Computed values

We ran RPBE at r2SCAN's lattice on the indium-hydrogen pair (In_Hf–H_i) in m-HfO2 (charge 0, C1 symmetry) and found that its H-O bond distance at the defect site is 0.980 Å and its d(H···O) from the defect H to the closest acceptor it faces is 1.989 Å.

When the carbon-hydrogen pair (C_Si–H_i) in alpha-quartz SiO2 (charge +1, C1 symmetry) is calculated with r2SCAN, the H-O bond distance at the defect site is 0.969 Å, the d(H···O) from the defect H to the closest acceptor it faces is 2.182 Å, the mean separation of the defect's carbon atom from 3 neighbouring oxygen atoms is 1.280 Å and the net μ_spin is 0 μB.

We ran PBEsol at r2SCAN's lattice on the yttrium-hydrogen pair (Y_Hf–H_i) in HfZrO4 (Pc, no. 7) (polar orthorhombic phase, Hf and Zr in alternate (001) planes, charge 0, C1 symmetry) and found that its H-O bond distance at the defect site is 0.991 Å and its d(H···O) from the defect H to the closest acceptor it faces is 1.912 Å.